Hf6Sn2Ge, (10-10) film, about 13 Å thick (on the ordered crystal's own axes) by DFT-r2SCAN -> mean density of states in a window of roughly ±0.2 eV centred on EF 0.701 states/eV per atom
MgYNi2Ga2 (P-3m1, #164) by DFT-r2SCAN -> lattice constant a 4.165 angstrom, c-axis length 6.609 angstrom, crystallographic density Dx 6.188 g cm⁻³, average nearest-neighbor distance 2.569 angstrom, shortest interatomic distance d_min 2.411 angstrom
BiSb3S2Te4 (Pm, #6) by PET-OMat-S+D3(BJ) (machine-learned potential) -> bulk elastic modulus 33 GPa
CsKAgSb (P21/m), neutral Sb interstitial, 32-atom cell by DFT (LDA) -> net magnetic moment of the simulation cell (spin only) 0.916 μB, maximum spin magnetic moment on a single atom 0.118 μB
Ga9NAs8 (P31m), neutral As interstitial, 36-atom cell, from the pure elements by DFT (LDA) (remark: doubtful: it includes the strain energy of another functional's geometry) -> E_f 2.14 eV
Zr4NiGa (P4/mcc, #124), (101) surface plane, 6.1 Å film by PET-OMat-S (machine-learned potential) -> γ_surf 1.57 J/m²
CaRhGe2 (C2/m, #12), neutral Rh monovacancy, 32-atom cell, from the pure elements by DFT-r2SCAN -> E_f 2.00 eV
NaGeBiTe3 (P3m1, #156), (11-20) surface plane, 10.8 Å film by r2SCAN+rVV10 -> electron affinity χ 3.94 eV